Simulation summary

Within DFT-r2SCAN, tetragonal ordered IrGa0.75Al0.25 [P4/mmm] is found to have a ħω_p of 4.24 eV, a √⟨v_F²⟩ of 6.41 ×10⁵ m/s, a ρλ of 21.8 ×10⁻¹⁶ Ω m², a lowest plasma frequency ωp of 4.10 eV, a ħω_p (max) of 4.31 eV and a ρλ along the most favorable axis of 21.0 ×10⁻¹⁶ Ω m². monoclinic MgCuPmSe3 [P2_1/m] was studied in DFT-r2SCAN, where its hole eff. mass (b direction) equals 0.38 m_e and its mh at 2° to [100] equals 3.6 m_e. Within r²SCAN+rVV10, KPuS2 [R-3m] is found to have a nearest-neighbour bond length d(Pu–S) of 2.82 Å and a nearest-neighbour bond length d(K–S) of 3.20 Å. Within DFT-r2SCAN, the 119Sn Mössbauer spectrum of orthorhombic SnPtSr [Pnma] is found to have a chemical isomer shift of tin relative to SnO2 or CaSnO3 of 1.84 mm/s, a quadrupole splitting ΔEQ of Sn of -0.67 mm/s, a Vzz at the Sn nucleus of 7.21 ×10²¹ V/m² and an asymmetry parameter η of the Sn EFG tensor of 0.87. tetragonal Ni9V2Si [P4/mmm] was studied in DFT-r2SCAN, where its modulus of rigidity (G) equals 103 GPa, its E-modulus equals 270 GPa, its Poisson coefficient equals 0.31, its crystal density equals 8.47 g cm⁻³, its inverse volume compressibility equals 232 GPa and its elastic anisotropy (universal index) equals 0.58. rhombohedral Ni9ZrSc2 [R-3m] was studied in DFT-r2SCAN, where its magnetic moment on the scandium atom equals -0.06 μB and its magnetic moment on the zirconium atom equals -0.08 μB. Sr3MgTa2O9 [P-3m1] was studied in DFT-r2SCAN, where its size of the Ta NMR quadrupolar coupling CQ equals 237 MHz and its highest NQR transition frequency for Ta equals 50.9 MHz. Within DFT-r2SCAN, orthorhombic Ni12SiB5 [Immm] is found to have an elastic modulus c11 of 392 GPa, an elastic modulus c12 of 171 GPa, an elastic modulus c13 of 191 GPa, an elastic modulus c22 of 390 GPa, an elastic modulus c23 of 169 GPa and an elastic modulus c33 of 404 GPa. Within r²SCAN+rVV10, monoclinic C36H38N4O2 [C2] is found to have a Vzz at the O nucleus of 16.3 ×10²¹ V/m², an asymmetry parameter η of the O EFG tensor of 0.73, a size of the O NMR quadrupolar coupling CQ of 10.1 MHz and a highest NQR transition frequency for O of 2.80 MHz. Ni15Cu4Ga [P4/mmm] was studied in DFT-r2SCAN, where its saturation magnetisation μ_0M_s equals 0.43 T and its spin polarization of the density of states at the Fermi level equals -59 %. monoclinic Sc4SbAsTe2 [P2/m] was studied in DFT-r2SCAN, where its DOS at the Fermi level equals 0.52 per eV per atom. cubic AlCuPtNi [F-43m] was studied in DFT-r2SCAN, where its d ln μ/d ln V of the magnetic moment μ equals 10.2 and its inverse volume compressibility equals 196 GPa.